DFT results

Calculations on an O atom (bonded to 1 In and 3 Zn at 1.90 to 2.39 Å) in amorphous InGaZnO4 generated with a cooling rate of 3 K/ps (pristine, quenched model 1) with r2SCAN with semicore states (remark: such values missed their lab check; a learned potential made the glass; the sign means little, as η is near 1) yield an electric quadrupole coupling constant C_Q of the O-17 nucleus of 3.39 MHz.